Crystal, System, Functional, Remark, Vertical level above valence band of GaAs (charge -2 to -3) [eV], Relaxation energy after the vertical transition (charge -2 to -3) [eV], Vertical level above valence band of GaAs (charge -3 to -2) [eV], Relaxation energy after the vertical transition (charge -3 to -2) [eV], Mass-weighted displacement ΔQ between the charge states (-2/-3) [amu^½ Å]
an As vacancy near the interface of pseudomorphic Al0.25Ga0.75As on GaAs(001), "0.7 Å into the GaAs from interface 1, at a site bonded to 4 Ga", DFT-HSE06, one site in one model; a metastable level; the defect moves or rebonds away from this site; not converged with the cell's size; this method missed its lab check; includes rebonding, 1.01, 0.28, 0.58, 0.15, 29.8